DFT results

r2SCAN+D3(BJ) gives C4H16Cl6N2Pt (space group Immm) (at 8 GPa) (remark: doubtful: the cell isn't fully relaxed) a volume of 9.7 Å³ per atom.
LAK predicts that PbAgI3 (space group Cmcm, no. 63) has a formation energy of -0.75 eV per atom.